First-principles data

Q: What does DFT (PBE) give for chalcopyrite silver gallium diselenide (remark: doubtful: it includes the strain energy of another functional's geometry)?
A: The formation energy is -0.44 eV/atom.
Experiment gives it a formation enthalpy of -239.4 kJ/mol (298 K, EMF).

Q: What does SCAN give for Co2CSe (space group Pmn21)?
A: The density of states within about 0.2 eV of the Fermi level is 0.646 states/eV per atom.

Task: estimate the DFT (PBEsol) result for the (001) Nb₅Te₄ surface (space group I4/m) (film thickness 5.5 Å).
Answer: density of states within about 0.2 eV of the Fermi level 0.741 states/eV per atom

Task: estimate the r2SCAN meta-GGA result for Bi substituting for Ge (next to 2 Ge and 6 Pt) in Pt8Ge3Si5 (space group Pm) (1 in 6).
Answer: lattice constant a 5.723 Å, lattice constant b 7.325 Å, lattice constant c 6.131 Å, mean distance from the doped site to its 8 nearest neighbours 2.866 Å and change in volume per atom 2.885 %

Q: What does r2SCAN meta-GGA give for F substituting for O (site 2 of 4) in Li4SiO4 (space group P-1) (1 in 16) (remark: doubtful: it includes the strain energy of another functional's geometry)?
A: The substitution energy is 3.07 eV.

Task: estimate the DFT (PBE) result for the (112̄0) GdKOSe surface (space group R3m) (film thickness 7.7 Å).
Answer: surface energy 0.21 J/m2

Task: estimate the GFN1-xTB (tight binding) result for Sb substituting for Si in Ge3Si (space group P-6m2) (25% Sb).
Answer: computed gap between filled and empty levels 0.000 eV

Task: estimate the DFT (PBEsol) result for neutral antisite Pt on the Ca sublattice (Pt_{Ca}) in Pt₃CaO₄ (space group Pm3̄n) (32-atom supercell).
Answer: density of states within about 0.4 eV of the Fermi level 0.393 states/eV per atom

Q: What does DFT (PBEsol) give for Nb₂YLaO₈ (space group C2)?
A: The computed widest gap near the Fermi level is 3.566 eV and the computed gap between filled and empty levels is 3.566 eV.

Q: What does DFT (PBE) give for a freestanding sheet of ordered Hf₀.₅Zr₀.₅Se₀.₅S₁.₅?
A: The ionization energy is 5.98 eV.

Q: What does PBE+D3(BJ) give for a freestanding sheet of ordered In₀.₅Ga₀.₅Te (space group Pm) (1-layer-thick film)?
A: The ionization energy is 5.40 eV.

Q: What does PET-OMat-S (machine-learned potential) give for a freestanding sheet of HfSeTe (space group P3m1) (1-layer-thick film) (remark: doubtful: it includes the strain energy of another functional's geometry)?
A: The formation energy is -1.08 eV/atom.

Q: What does DFT (PBEsol) give for ordered GaAl₀.₅In₀.₅O₃ (space group R3)?
A: The density is 6.218 g/cm³, the mean distance to the nearest neighbour is 1.934 Å, the lattice constant a is 5.089 Å, the lattice constant c is 13.48 Å, the mean distance from Al to its 6 nearest neighbours is 1.943 Å and the mean distance from In to its 6 nearest neighbours is 2.176 Å.

Task: estimate the DFT (PBE) result for Hf₂AlRbS₄O₂ (space group Cmmm).
Answer: formation energy -1.76 eV/atom

Task: estimate the DFT (PBE) result for the (010) ordered Zr₀.₅Ti₀.₅Si₂ surface (space group Amm2) (film thickness 3.6 Å).
Answer: density of states within about 0.2 eV of the Fermi level 0.967 states/eV per atom

Q: What does DFT (PBEsol) give for the (11-20) surface of In2GaSb3 (space group P3m1) (4.5 Å film)?
A: The surface energy is 0.38 J/m2.

Q: What does MS2 give for the (112̄0) CuPt-type In₀.₅Ga₀.₅As surface (film thickness 4.2 Å)?
A: The computed smallest direct gap is 1.889 eV.
Experiment gives bulk In0.5Ga0.5As (alloy, F-43m) a band gap of 0.81 eV.

Task: estimate the DFT-LDA result for MnSb₂F₁₂ (space group P1̄) (remark: doubtful).
Answer: hole mass (harmonic mean over directions) 5.012 m_e

Q: What does PBE+D3(BJ) give for a freestanding sheet of ReMoS₃Se (space group Pmn2₁) (1-layer-thick film)?
A: The mean distance to the nearest neighbour is 2.411 Å, the height between the outermost atoms is 3.471 Å, the lattice constant a is 3.128 Å and the lattice constant b is 5.493 Å.

Task: estimate the RPBE+D3 result for Ga2S3 (space group R-3).
Answer: computed band gap 0.54 eV
In experiments on Ga2S3 (Cc), the band gap is 2.8 eV.

Q: What does vdW-DF-cx give for a neutral Si-site vacancy (V_{Si}) in TaSiC₂ (space group P3m1) (36-atom supercell)?
A: The density of states within about 0.4 eV of the Fermi level is 0.331 states/eV per atom.

Task: estimate the DFT (PBEsol) result for FeNiB (space group Ima2).
Answer: net magnetic moment 0.73 μB/atom

Task: estimate the DFT-LDA result for a freestanding sheet of GeSSe (space group P2/m) (1-layer-thick film).
Answer: computed band gap 0.00 eV

Q: What does DFT-LDA give for the (0001) surface of Ti3Ag (space group P63/mmc) (9.6 Å film) (remark: doubtful: it includes the strain energy of another functional's geometry)?
A: The surface energy is 1.96 J/m2.

Q: What does DFT (PBEsol) give for Si₂CGe (space group R3m)?
A: The density of states within about 0.4 eV of the Fermi level is 0.212 states/eV per atom.

Q: What does PBE+D3(BJ) give for the (001) ordered Mg₀.₆Zn₀.₄O surface (space group Immm) (film thickness 7.5 Å)?
A: The electron affinity is 3.10 eV.

Task: estimate the EAM (force field) result for the (010) surface of TiMo2 (space group Fmmm) (11.4 Å film).
Answer: surface energy 1.90 J/m2

Q: What does PBE+D3(BJ) give for SnBi2Sb2Te7 (space group P-3m1)?
A: The lattice constant a is 4.352 Å and the lattice constant c is 23.59 Å.

Task: estimate the optB88-vdW result for Sn3Si2GeO12 (space group P2).
Answer: mean electron effective mass 0.50 m_e

Task: estimate the DFT (PBEsol) result for Hg4Te3Se (space group P-43m).
Answer: density 7.931 g/cm³, mean distance to the nearest neighbour 2.740 Å, lattice constant a 6.421 Å, mean distance from Te to its 4 nearest neighbours 2.809 Å and mean distance from Se to its 4 nearest neighbours 2.698 Å

Task: estimate the DFT (PBE) result for Al₃Ag₂Co₂ (space group Cm).
Answer: shortest distance between two atoms 2.426 Å

Q: What does MACE-MPA-0 (machine-learned potential) give for ordered Ga₀.₅Al₀.₅P₀.₈₇₅As₀.₁₂₅ (space group P3m1)?
A: The formation energy is -0.51 eV/atom.